PBE gives LiNa3C2O6 in Cm, #8 (remark: doubtful: the cell and its end members may not have kept one structure) an energy of mixing from Na2CO3 and Li2CO3 in the C2/m structure of 19.92 meV/atom.